{"formula": "aqueous cleavage of the In-O bond of In(OH)2(H2O)-OGa(OH)2(H2O) (a cluster model of an oxide of In, Ga, Zn or Sn, such as IGZO or ITO) by HF2⁻", "case": "microsolvated by 3 extra waters, 1 mol/L etchant, metal binds the entering ligand first", "xc": "r2SCAN-D4/SMD//B3LYP-D4", "remark": "this method missed its lab check; includes the metal's uptake of water; the metal may hold too few waters; forms with a further bridge, which can be much lower, were left out", "Gibbs energy of the product complex relative to the separated reactants (25 °C) [kJ/mol]": -55.1}